First-principles data

1. LaSc2Cu (#99), at the lattice parameters of LaY2Cu: HSE06 density of states within about 0.2 eV of the Fermi level 1.355 states/eV per atom, mean Fermi velocity 1.848 10⁵ m/s